Computed values

Q: What does DFT-PBEsol give for Al6Ni2TaTi3 (space group P2/m)?
A: The heat of formation is -0.44 eV atom⁻¹.

Task: estimate the DFT (LDA) result for SiSn (space group P63mc).
Answer: heat of formation 0.15 eV atom⁻¹

Task: estimate the SevenNet-0 (machine-learned potential) result for Ir3TiSi3Ge (space group Pm) (remark: doubtful: it relaxed to a cell whose proportions differ from the given one's by over 8%).
Answer: heat of formation -0.67 eV atom⁻¹

Task: estimate the DFT (LDA) result for SnPbLa2O6 (space group R-3).
Answer: heat of formation -2.57 eV atom⁻¹

Q: What does DFT-PBEsol give for MnNiS2 (space group R-3m) (remark: doubtful)?
A: The heat of formation is -0.38 eV atom⁻¹.

In experiments on CuCl2 (C2/m), the formation enthalpy is -220.1 kJ/mol (298 K).
Q: What does DFT (LDA) give for CuCl2 (space group Fm-3m)?
A: The heat of formation is -0.35 eV atom⁻¹.

Q: What does DFT-PBE give for Y10NiCd3 (space group P63/mmc)?
A: The heat of formation is -0.26 eV atom⁻¹.

Task: estimate the PW91 result for Ta2HfSi6 (space group C222) (remark: doubtful: it includes the strain energy of another functional's geometry).
Answer: heat of formation -0.45 eV atom⁻¹